Calculated properties

crystal; symmetry; theory; result
hexagonal manganese antimonide (11-24) surface; -; DFT-r2SCAN; work function 4.4 eV
Ta3O4N; P21/m; DFT-r2SCAN; net magnetic moment 0.0 μB per atom